hydroxylated α-cristobalite SiO$_{2}$(101) (single silanols, 4.9 OH/nm²), reaction O-SiH2(NEt2)* + H2O2 → O-SiH2(OOH)* + HNEt2 (co-reactant's ligand exchange; following O-H* + SiH2(NEt2)2 → O-SiH2(NEt2)* + HNEt2; the grafted Si is bonded to one O of the surface), lateral cell size 1.63 nm² | transition-state theory on HSE06-D3(BJ)//r2SCAN+rVV10 with a CCSD(T) cluster correction (remark: r2SCAN+rVV10 missed its lab check on barriers; other bonds change too) | log10 of the rate of crossing the barrier in s⁻¹ (from the gas at 1 Torr, per free site, 100 °C): 3.0 | log10 of the rate of crossing the barrier in s⁻¹ (from the gas at 1 Torr, per free site, 200 °C): 2.7 | log10 of the rate of crossing the barrier in s⁻¹ (from the gas at 1 Torr, per free site, 300 °C): 2.5 | log10 of the rate of crossing the barrier in s⁻¹ (from the gas at 1 Torr, per free site, 400 °C): 2.4 | log10 of the rate constant of crossing the barrier in s⁻¹ (from the adsorbed state, 100 °C): 6.7 | log10 of the rate constant of crossing the barrier in s⁻¹ (from the adsorbed state, 200 °C): 8.0